Simulation summary

DFT-r2SCAN gives Zn$_3$Cu$_6$Fe (P2$_1$/m) a volume of 12.1 Å³ per atom. DFT-r2SCAN gives Cs2RbIF6 (P-1) a volume of 23.1 Å³ per atom. DFT-r2SCAN predicts that InPd$_3$Ca$_3$ (Cmcm) has a volume of 23.3 Å³ per atom. r2SCAN+rVV10 predicts that YTeSe (Immm) has a volume of 27.6 Å³ per atom. r2SCAN+U predicts that Li3CuNi2O6 (C2/m) has a volume of 8.4 Å³ per atom. DFT-r2SCAN predicts that Pd$_7$O$_8$ (Pm-3) has a volume of 12.2 Å³ per atom. DFT-r2SCAN predicts that Au$_2$MgSr$_6$ (Immm) has a volume of 38.5 Å³ per atom. r2SCAN+rVV10 predicts that CsNpGe2Br8 (R-3) has a volume of 35.3 Å³ per atom.